First-principles data

A vacancy of Ga next to a vacancy of P in zinc-blende GaP in F-43m (charge -1, spin 1/2, about Cs symmetry, nucleus: Ga with 3 P at 2.33 to 2.34 Å, with the most spin, mean of 2 alike) was studied in DD-PBE0 on HSE06 geometries (remark: this charge is never the stable one; the isotropic part lacks core polarization), where its ⁶⁹Ga isotropic hyperfine coupling equals 230 MHz and its ⁶⁹Ga anisotropic hyperfine parameter b (A∥ = a + 2b) equals 43.8 MHz.